Simulation summary

| Crystal | Functional | Valence-band edge of the film above that of the substrate [eV] | Conduction-band edge of the film above that of the substrate [eV] |
|---|---|---|---|
| BaCu₂O₂ (001) grown on Co₃O₄ (100) | r2SCAN+rVV10 with HSE06 band edges | 0.898 | 0.281 |
| NaYS₂ (0001) grown on CaF₂ (111) | r2SCAN+rVV10 with HSE06 band edges | 5.11 | -1.20 |
| Li₃As (10-10) grown on Si (111), coincidence cell 3 | r2SCAN+rVV10 with HSE06 band edges | -0.0396 | -0.0736 |
| rhombohedral Al₂O₃ (0001) grown on Cr₂O₃ (0001) | r2SCAN+rVV10 with HSE06 band edges | -1.59 | 2.06 |
| BP (110) grown on AgInTe₂ (110) | r2SCAN+rVV10 with HSE06 band edges | -0.105 | 1.05 |
| CrSBr (001) grown on Si (100) | r2SCAN+rVV10 with HSE06 band edges | -0.879 | -0.262 |
| Cs₂HgO₂ (101) grown on Mg₂Ge (111), coincidence cell 2 | r2SCAN+rVV10 with HSE06 band edges | -3.19 | -0.204 |
| Si₂CN₄ (100) grown on SrO (100) | r2SCAN+rVV10 with HSE06 band edges | -0.836 | 0.158 |
| MgF₂ (110) grown on InAs (110) | r2SCAN+rVV10 with HSE06 band edges | -6.37 | 2.97 |
| Ta₃N₅ (110) grown on TiO₂ (112) (I4₁/amd), coincidence cell 3 | r2SCAN+rVV10 with HSE06 band edges | 1.90 | 0.539 |
| cubic LaAlO₃ (110) grown on YFeO₃ (100) | r2SCAN+rVV10 with HSE06 band edges | -0.539 | 0.700 |
| Bi₂Te₂Se (0001) grown on GeSb₂Te₄ (0001) | r2SCAN+rVV10 with HSE06 band edges | -0.696 | -0.627 |